According to LC-ωPBE-D3(BJ)/SMD//B3LYP-D4, the aqueous oxidation of the Si-Ge bond of SiH2(OH)-Ge(SiH3)3 (a cluster model of SiGe) by peracetic acid (3 further explicit waters, etchant at 1 mol/L, multistep oxidation) (remark: this method missed its lab check) has a reactant-complex free energy at 25 °C, referenced to the free reactants of 15.1 kJ mol⁻¹, a Gibbs free energy of the intermediate (adduct) relative to the separated reactants at 25 °C of 76.5 kJ mol⁻¹, a relative Gibbs energy of TS2 at 25 °C (forming Ge–O, breaking Si–Ge and O–O, separated reactants = 0) of 91.8 kJ mol⁻¹ and a relative free energy of the product complex (PC) at 25 °C, with the sum of the isolated reactants set to zero of -414.7 kJ mol⁻¹.
According to PBE0-D3(BJ)/SMD//B3LYP-D4, the aqueous oxidation of the Ge-Si bond of Ge(OH)3-SiH3 (a cluster model of SiGe) by H2O2 (3 further explicit waters, etchant at 1 mol/L, multistep oxidation) (remark: this method missed its lab check) has a reactant-complex free energy at 25 °C, referenced to the free reactants of 15.9 kJ mol⁻¹, a G_rel of the 1st TS (Si–O formation with 2-fold H transfer, 25 °C, separated reactants as reference) of 65.1 kJ mol⁻¹, a Gibbs free energy of the first intermediate (bond intact) relative to the separated reactants at 25 °C of 65.6 kJ mol⁻¹, a ΔG‡ of the second TS (Ge–Si scission with H transfer, 25 °C) measured from the separated reactants of 73.6 kJ mol⁻¹, a Gibbs free energy of the second intermediate (bond cleaved, nothing in its place) relative to the separated reactants at 25 °C of 1.7 kJ mol⁻¹ and a ΔG(TS3) vs. separated reactants (Si–O formation, H transfer, 25 °C) of 51.4 kJ mol⁻¹.
At the ωB97M-V/C-PCM//B3LYP-D4 level, the aqueous cleavage of the Si-Si bond of Si(OH)-Si under the dimer of a nine-atom cage cut from Si(100) and capped with H (a cluster model of silicon) by water (direct pathway with no adduct intermediate, in pure water, 3 extra water molecules treated explicitly) (remark: this method missed its lab check) shows a reactant-complex free energy at 25 °C, referenced to the free reactants of 16.3 kJ mol⁻¹, a first-step activation free energy measured from the separated reactants (Si–O formation with Si–Si scission and H transfer, 25 °C) of 100.6 kJ mol⁻¹, a relative free energy of the post-cleavage intermediate carrying a new group on its center (25 °C, sum of isolated reactants set to zero) of 92.6 kJ mol⁻¹, a G(TS2, 2 H transfers) − G(separated reactants) at 25 °C of 93.0 kJ mol⁻¹ and a relative free energy of the product complex (PC) at 25 °C, with the sum of the isolated reactants set to zero of -75.2 kJ mol⁻¹.
At the ωB97M-V/SMD//B3LYP-D4 level, HF attack on a Si(NH2)3-NHCH3 cluster representing SiCN with Si–N bond rupture in aqueous medium (extra explicit waters: 3, etchant: 1 M, mechanism: associative) (remark: this method missed its lab check) shows a reactant-complex free energy at 25 °C, referenced to the free reactants of -13.1 kJ mol⁻¹, a free energy of the Si–F bond-forming transition state TS1 relative to the isolated reactants at 25 °C of 0.4 kJ mol⁻¹, a Gibbs free energy of the intermediate (adduct) relative to the separated reactants at 25 °C of -53.7 kJ mol⁻¹, a ΔG(isolated reactants → transition state 2) for cleavage of the Si–N bond at 25 °C of -30.9 kJ mol⁻¹ and a relative free energy of the product complex (PC) at 25 °C, with the sum of the isolated reactants set to zero of -97.9 kJ mol⁻¹.
At the r2SCAN-D4/SMD//B3LYP-D4 level, the aqueous cleavage of the Si-O bond of Si((CH2)3NH2)(OH)2-OSiH3 (a cluster model of a low-k film or a silane's monolayer) by HF with H3O⁺ (explicit solvation by 3 extra waters, 1 molar etchant in preassociated form, associative channel) (remark: this method missed its lab check) shows a reactant-complex free energy at 25 °C, referenced to the free reactants of -42.9 kJ mol⁻¹, a free energy of the Si–F bond-forming transition state TS1 relative to the isolated reactants at 25 °C of 1.2 kJ mol⁻¹, a G(first intermediate, adduct) − G(separated reactants) at 25 °C of -6.0 kJ mol⁻¹, a ΔG(separated reactants → adduct Int2) at 25 °C of -15.2 kJ mol⁻¹, a free energy at 25 °C of the third activated complex (cleavage of the Si-O bond) with the separated reactants taken as zero of -8.5 kJ mol⁻¹ and a relative free energy of the product complex (PC) at 25 °C, with the sum of the isolated reactants set to zero of -46.6 kJ mol⁻¹.
At the r2SCAN-D4/SMD//B3LYP-D4 level, the aqueous cleavage of the Si-Si bond of SiH2(SiH3)-SiH3 (a cluster model of silicon) by F⁻ with NH4⁺ (3 further explicit waters, etchant at 1 mol/L, its parts already together, associative path) (remark: this method missed its lab check) shows a reactant-complex free energy at 25 °C, referenced to the free reactants of 29.9 kJ mol⁻¹, a free energy of the Si–F bond-forming transition state TS1 relative to the isolated reactants at 25 °C of 67.9 kJ mol⁻¹, a G(first intermediate, adduct) − G(separated reactants) at 25 °C of 58.7 kJ mol⁻¹, a Gibbs free energy of the second intermediate (bond cleaved, new group on the central atom) relative to the separated reactants at 25 °C of 107.9 kJ mol⁻¹, a Gibbs free energy of the third transition state (Si–O bond formation with 2 H transfers) relative to the separated reactants at 25 °C of 105.6 kJ mol⁻¹ and a relative free energy of the product complex (PC) at 25 °C, with the sum of the isolated reactants set to zero of -11.9 kJ mol⁻¹.
According to ωB97M-V/SMD//B3LYP-D4, the aqueous cleavage of the Si-H bond of Si(SiH3)(CH3)(OH)-H (a cluster model of silicon with carbon) by water (pure water, 3 explicit water molecules added, via the associative pathway) (remark: this method missed its lab check) has a reactant-complex free energy at 25 °C, referenced to the free reactants of 14.1 kJ mol⁻¹, a Gibbs free energy of the intermediate (adduct) relative to the separated reactants at 25 °C of 113.0 kJ mol⁻¹, a ΔG‡ of TS2 measured from the separated reactants at 25 °C (Si–H scission and 2 H transfers) of 120.1 kJ mol⁻¹ and a relative free energy of the product complex (PC) at 25 °C, with the sum of the isolated reactants set to zero of -71.6 kJ mol⁻¹.
According to r2SCAN-D4/SMD//B3LYP-D4, HCl attack on a GaCl2(H2O)-NH2 cluster representing GaN with Ga–N bond rupture in aqueous medium (with 3 extra waters treated explicitly, 1 mol L⁻¹ preassembled etchant, metal first coordinates the incoming group) (remark: this method missed its lab check; includes the metal's uptake of water; the metal may hold too few waters) has a reactant-complex free energy at 25 °C, referenced to the free reactants of -5.6 kJ mol⁻¹, a free energy of the Ga–Cl bond-forming transition state TS1 relative to the isolated reactants at 25 °C of 20.4 kJ mol⁻¹, a Gibbs free energy of the intermediate (bond intact, new non-water ligand on the metal) relative to the separated reactants at 25 °C of -5.9 kJ mol⁻¹, a ΔG‡ of the second TS (Ga–N scission with H transfer, 25 °C) measured from the separated reactants of 37.8 kJ mol⁻¹ and a relative free energy of the product complex (PC) at 25 °C, with the sum of the isolated reactants set to zero of -25.9 kJ mol⁻¹.
At the LC-ωPBE-D3(BJ)/SMD//B3LYP-D4 level, the aqueous cleavage of the Si-Si bond of Si(OH)3-SiH2OH (a cluster model of silicon) by HF2⁻ (3 further explicit waters, etchant at 1 mol/L, associative path) (remark: this method missed its lab check) shows a reactant-complex free energy at 25 °C, referenced to the free reactants of 8.3 kJ mol⁻¹, a Gibbs free energy of the first transition state (Si-F bond formation and H transfer) relative to the separated reactants at 25 °C of 42.0 kJ mol⁻¹, a G(first intermediate, adduct) − G(separated reactants) at 25 °C of 35.0 kJ mol⁻¹, a Gibbs energy change from the separated reactants to transition state 2 (Si–Si bond scission) at 25 °C of 85.8 kJ mol⁻¹, a Gibbs free energy of the second intermediate (bond cleaved, new group on the central atom) relative to the separated reactants at 25 °C of 58.6 kJ mol⁻¹ and a ΔG(separated reactants → TS3) at 25 °C with 2 H transfers in TS3 of 61.8 kJ mol⁻¹.
According to LC-ωPBE-D3(BJ)/SMD//B3LYP-D4, Si–Si bond breaking by F⁻ attack on SiF3-SiH3 in water (cluster model for Si) (extra explicit waters: 3, etchant: 1 M, mechanism: associative) (remark: this method missed its lab check) has a reactant-complex free energy at 25 °C, referenced to the free reactants of 47.0 kJ mol⁻¹, a G(first intermediate, adduct) − G(separated reactants) at 25 °C of -17.1 kJ mol⁻¹, a Gibbs free energy change ΔG on going from the separated reactants to the second TS (Si–O bond formation) at 25 °C of 4.6 kJ mol⁻¹, a ΔG(separated reactants → adduct Int2) at 25 °C of -2.4 kJ mol⁻¹, a Gibbs energy of the third transition state relative to the separated reactants (Si-Si breaks and 2 H transfers, 25 °C) of 74.3 kJ/mol and a relative free energy of the product complex (PC) at 25 °C, with the sum of the isolated reactants set to zero of -123.6 kJ mol⁻¹.
At the LC-ωPBE-D3(BJ)/SMD//B3LYP-D4 level, acid-mediated (H3O⁺) hydrolytic rupture of the Si–O bond in the oxidized-SiGe model compound Si(OH)3-OGe(OH)3 in water (extra explicit waters: 3, etchant: 1 M, mechanism: associative) (remark: this method missed its lab check; probably too high, as the hydronium must stay beside the bond) shows a reactant-complex free energy at 25 °C, referenced to the free reactants of 25.9 kJ mol⁻¹, a Gibbs free energy of the first transition state (Si-O bond formation and H transfer) relative to the separated reactants at 25 °C of 82.3 kJ mol⁻¹, a G(first intermediate, adduct) − G(separated reactants) at 25 °C of 82.2 kJ mol⁻¹, a ΔG(separated reactants → adduct Int2) at 25 °C of 88.0 kJ mol⁻¹ and a relative free energy of the product complex (PC) at 25 °C, with the sum of the isolated reactants set to zero of 43.0 kJ mol⁻¹.
At the ωB97M-V/C-PCM//B3LYP-D4 level, the aqueous cleavage of the Zr-O bond of Zr(OH)3-OZr(OH)3 (a cluster model of ZrO2) by water (3 further explicit waters, in pure water, hydrolysis) (remark: this method missed its lab check; includes the metal's uptake of water; the metal may hold too few waters; forms with a further bridge, which can be much lower, were left out) shows a reactant-complex free energy at 25 °C, referenced to the free reactants of -101.5 kJ mol⁻¹, an activation free energy ΔG‡ for breaking the Zr-O bond at 25 °C (referenced to infinitely separated reactants) of -33.9 kJ mol⁻¹ and a relative free energy of the product complex (PC) at 25 °C, with the sum of the isolated reactants set to zero of -34.0 kJ mol⁻¹.
According to PBE0-D3(BJ)/SMD//B3LYP-D4, the scission of the Ga-N bond in [Ga(OH)3-NH2]⁻ (a model cluster for GaN in alkaline media) by HF2⁻ in aqueous solution (1 M etchant, 3 more waters treated explicitly, bond from the metal to the incoming group forms first) (remark: this method missed its lab check; continuum solvation is poor at so high a charge; includes the metal's uptake of water; the metal may hold too few waters) has a reactant-complex free energy at 25 °C, referenced to the free reactants of -34.9 kJ mol⁻¹, a free energy of the Ga–F bond-forming transition state TS1 relative to the isolated reactants at 25 °C of -17.4 kJ mol⁻¹, a Gibbs free energy of the intermediate (bond intact, new non-water ligand on the metal) relative to the separated reactants at 25 °C of -41.3 kJ mol⁻¹, a ΔG(isolated reactants → transition state 2) for cleavage of the Ga–N bond at 25 °C of -25.7 kJ mol⁻¹ and a relative free energy of the product complex (PC) at 25 °C, with the sum of the isolated reactants set to zero of -37.2 kJ mol⁻¹.
According to PBE0-D3(BJ)/SMD//B3LYP-D4, the aqueous cleavage of the Si-N bond of Si(NH2)2(OH)-NHSiH3 (a cluster model of silicon nitride) by HF2⁻ with NH4⁺ (3 further explicit waters, etchant at 1 mol/L, its parts already together, associative path) (remark: this method missed its lab check) has a reactant-complex free energy at 25 °C, referenced to the free reactants of -5.5 kJ mol⁻¹, a free energy of the Si–F bond-forming transition state TS1 relative to the isolated reactants at 25 °C of 22.4 kJ mol⁻¹, a G(first intermediate, adduct) − G(separated reactants) at 25 °C of -32.1 kJ mol⁻¹, a TS2 free energy referenced to the free reactants (H-transfer step, T = 25 °C) of -22.6 kJ mol⁻¹, a ΔG(separated reactants → adduct Int2) at 25 °C of -24.5 kJ mol⁻¹ and a ΔG(TS3, Si–F formation) vs. separated reactants at 25 °C of 13.9 kJ mol⁻¹.
At the r2SCAN-D4/SMD//B3LYP-D4 level, the aqueous oxidation of the Si-Si bond of SiH2(OH)-SiH2OH (a cluster model of silicon) by HO2⁻ (3 further explicit waters, etchant at 1 mol/L, multistep oxidation) (remark: this method missed its lab check) shows a reactant-complex free energy at 25 °C, referenced to the free reactants of -25.8 kJ mol⁻¹, a free energy of the Si–O bond-forming transition state TS1 relative to the isolated reactants at 25 °C of 4.9 kJ mol⁻¹, a Gibbs free energy of the intermediate (adduct) relative to the separated reactants at 25 °C of -13.0 kJ mol⁻¹, a ΔG(TS2) vs. separated reactants (Si–O formation, Si–Si and O–O scission, H transfer, 25 °C) of -19.7 kJ mol⁻¹ and a relative free energy of the product complex (PC) at 25 °C, with the sum of the isolated reactants set to zero of -587.7 kJ mol⁻¹.
At the ωB97M-V/C-PCM//B3LYP-D4 level, the reaction in which H2O2 oxidises the Ge–Ge bond of the germanium model fragment GeH2F-GeH3 in an aqueous medium (3 more waters included explicitly, 1 mol dm⁻³ etchant, oxidation proceeds stepwise) (remark: this method missed its lab check) shows a reactant-complex free energy at 25 °C, referenced to the free reactants of 26.8 kJ mol⁻¹, a Gibbs free energy of the intermediate (adduct) relative to the separated reactants at 25 °C of 79.8 kJ mol⁻¹, a Gibbs energy of the second transition state relative to the separated reactants (2 Ge-O bonds form, Ge-Ge breaks and O-O breaks, 25 °C) of 130.3 kJ/mol and a relative free energy of the product complex (PC) at 25 °C, with the sum of the isolated reactants set to zero of -348.2 kJ mol⁻¹.